| compound | space group | case | functional | remark | change in total cell magnetization due to one vacancy [μB] |
|---|---|---|---|---|---|
| zinc-blende CoO | F-43m | neutral O vacancy | r2SCAN+U | - | 0.00 |
| Rb2AgVSe4 | Fddd | neutral Se vacancy | r2SCAN+rVV10 | - | 0.00 |
| Ba2Sn | Pnma | neutral vacancy on the barium sublattice | r2SCAN+rVV10 | - | 0.00 |
| Ag2SnTe2Se | Cmc21 | neutral vacancy on the selenium sublattice | r2SCAN+rVV10 | - | 0.00 |
| MgAl2GeN4 | I-42m | neutral vacancy on the germanium sublattice | DFT (r2SCAN) | - | 0.00 |
| Pb8Ti8O23 | Pm | neutral vacancy on the oxygen sublattice | r2SCAN+U | - | 0.00 |
| MgScAlO4 | R3m | neutral vacancy on the oxygen sublattice | DFT (r2SCAN) | - | 0.00 |
| WRu3 | P63/mmc | neutral W vacancy | DFT (r2SCAN) | - | 0.00 |
| Gd3Y5O12 | P1 | neutral vacancy on the oxygen sublattice | DFT (r2SCAN) | - | 0.00 |
| ordered MoSe0.5S1.5 | P-6m2 | neutral vacancy on the molybdenum sublattice | r2SCAN+rVV10 | - | 2.87 |
| zinc orthosilicate | I-42d | neutral vacancy on the oxygen sublattice | DFT (r2SCAN) | - | 0.00 |
| K3BN2 | P21/c | neutral vacancy on the nitrogen sublattice | DFT (r2SCAN) | - | 1 |
| ordered PbZr0.4Ti0.6O3 | Pmm2 | neutral vacancy on the oxygen sublattice | r2SCAN+U | - | 0.00 |
| Al2Hf5N3 | R-3m | neutral vacancy on the nitrogen sublattice | DFT (r2SCAN) | - | 0.00 |
| CsTb2Ag3Se5 | Cmcm | neutral vacancy on the silver sublattice | r2SCAN+rVV10 | 4f moments left out | 0.00 |
| Sr4Ir6O19 | I23 | neutral O vacancy | DFT (PBEsol) | - | 0.00 |
| KPrSiSe4 | P21 | neutral vacancy on the selenium sublattice | DFT (r2SCAN) | 4f moments left out | 0.00 |
| NaBiSe2 | R-3m | neutral vacancy on the selenium sublattice | r2SCANh | - | 0.00 |
| V4Mo2O13 | C2/m | neutral O vacancy | r2SCAN+U | - | 2 |
| NaSnSbTe3 | C2/m | neutral vacancy on the tellurium sublattice | r2SCAN+rVV10 | - | 0.00 |
| CaGeSe2 | R-3m | neutral vacancy on the germanium sublattice | r2SCAN+rVV10 | - | 0.00 |
| AgPd2PtS4 | P42/m | neutral vacancy on the sulfur sublattice | DFT (r2SCAN) | - | 0.00 |
| Sc2PdAl8 | P4/mmm | neutral vacancy on the scandium sublattice | DFT (LDA) | - | 0.00 |
| SrPdCd2 | Cmcm | neutral vacancy on the strontium sublattice | DFT (r2SCAN) | - | 0.00 |
| Ca2TiIrO6 | P21/c | neutral vacancy on the oxygen sublattice | DFT (r2SCAN) | - | -0.01 |
| spinel ZnFe2O4 | Fd-3m | neutral O vacancy | r2SCAN+U | - | 2 |
| half-Heusler TbNiSb | F-43m | neutral Ni vacancy | DFT (r2SCAN) | 4f moments left out | 0.00 |
| Nb2AlB6 | P6/mmm | neutral Nb vacancy | DFT (r2SCAN) | - | 0.00 |
| antiferrodistortive strontium titanium oxide | - | neutral vacancy on the oxygen sublattice | DFT (r2SCAN) | - | 0.00 |
| Hf15SnO32 | P1 | neutral vacancy on the oxygen sublattice | DFT (r2SCAN) | - | 0.00 |
| LN-type zinc tin trioxide | - | neutral vacancy on the oxygen sublattice | hybrid DFT (HSE06) | - | 0.00 |
| Ag2HgGeTe3S | Cm | neutral vacancy on the tellurium sublattice | r2SCAN+rVV10 | - | 0.00 |